Simulation summary

Task: estimate the rev-vdW-DF2 result for SiCl$_2$(CH$_3$)$_2$ adsorbed on the Cu (111) facet.
Answer: ΔE$_{ZPE}$ upon adsorption 0 eV, adsorbate net charge from Bader charge analysis -0.03 e, Δφ on adsorption at 0.9 nm² per adsorbate -0.19 eV and ω$_{max}$ of the adsorbate (harmonic) 3033 cm^-1

Task: estimate the rev-vdW-DF2 result for cyclo[C(CH$_2$CH$_3$)CH$_2$CH$_2$CH$_2$CH]* on Ru(0001).
Answer: ΔE$_{ZPE}$ upon adsorption -0.09 eV, adsorbate net charge from Bader charge analysis -0.23 e, Δφ on adsorption at 1.02 nm² per adsorbate -1.25 eV and ω$_{max}$ of the adsorbate (harmonic) 3017 cm^-1

Task: estimate the rev-vdW-DF2 result for MoH2Cp2 adsorbed on Mo(321).
Answer: ΔE$_{ZPE}$ upon adsorption -0.22 eV, adsorbate net charge from Bader charge analysis -1.51 e, Δφ on adsorption at 1.67 nm² per adsorbate -0.78 eV and ω$_{max}$ of the adsorbate (harmonic) 3150 cm^-1

Q: What does rev-vdW-DF2 give for Al/Rh-terminated RhAl(110) with adsorbed CO?
A: The ΔE$_{ZPE}$ upon adsorption is 0.07 eV, the adsorbate net charge from Bader charge analysis is -0.19 e, the Δφ on adsorption at 1.01 nm² per adsorbate is 0.11 eV and the ω$_{max}$ of the adsorbate (harmonic) is 1995 cm^-1.